Computed values

DFT-r2SCAN run on 3C-SiC (F-43m) containing 3.0×10²¹ cm⁻³ of substitutional Ga_Si (6.25% of the Si sublattice), non-SOC calculation, ordered array of neutral impurities, host at its undoped r2SCAN lattice constants (remark: not checked against measurements) finished: no. of itinerant holes per dopant atom = 1
TASK on r2SCAN+rVV10 geometries run on 2H-WSe₂:As (P63/mmc, [As] = 3.2×10²⁰ cm⁻³, 1% of Se sites), bulk layered structure, periodically repeated neutral impurities, r2SCAN+rVV10 lattice of the pure host, spin-orbit coupling not included (remark: not checked against measurements) finished: no. of itinerant holes per dopant atom = 1